## Ti3Ir (Fm-3m, #225)
HSE12s results
remark: without LO-TO splitting
ω_max(Γ): 232 cm^-1

## SiP (C2/m, #12), ε_[010] = +1.5%, uniaxial
r2SCAN+D3(BJ) results
lowest zone-center optical phonon frequency (negative if imaginary): 98.38 cm^-1

## Hf3Mo (Immm)
HSE results
formation energy per atom: 0.01 eV per atom

## MoNi2Al (P4/mmm, #123)
PET-OMat-S (machine-learned potential) results
formation energy per atom: -0.32 eV per atom

## Ni2Si3 (P6_3/mmc, #194)
PBEsol+DMFT results
largest long-lived d-shell local moment in the paramagnetic state: 0.000 Bohr magnetons
maximum instantaneous local moment of a d shell: 0.970 Bohr magnetons
mass enhancement m*/m: 1.076

## Cs2Ag3H5 (C2/m, #12)
r²SCAN results
lowest zone-center optical phonon frequency (negative if imaginary): -178.6 cm^-1
one-third of the trace of the high-frequency dielectric tensor: 5.047
directionally averaged long-wavelength refractive index: 2.247

## InAl3N2As2 (P3m1), on the lattice of GaAl3N2As2
GGA-PBEsol results
lowest zone-center optical phonon frequency (negative if imaginary): 38.45 cm^-1

## WAl (Pmma, #51)
HISS results
DOS within ~0.2 eV of E_F: 0.400 states/eV per atom
mean carrier speed at the Fermi energy: 5.736 10⁵ m/s

## Rb2PdCdHgCl8 (Cm)
optB86b-vdW results
remark: doubtful
electron effective mass: 2.55 m_0

## HgPbS2 (P-4m2, #115), P = 1.5 GPa
PBE0+SOC results
calculated band-gap energy: 1.74 eV

## ZrNbAl3Ga (R3m, #160)
PET-MAD-S 1.6 (machine-learned potential) results
volume: 16.3 Å^3/atom

## CaRu2Ga3 (P6/mmm, #191)
r²SCAN results
phonon-limited in-plane resistivity ρ_ab at 300 K: 91.94 micro-ohm cm
phonon-limited resistivity along the c axis at 300 K: 24.18 micro-ohm cm
electron-phonon coupling constant λ: 0.482
mean free path of electrons at 300 K: 4.497 nm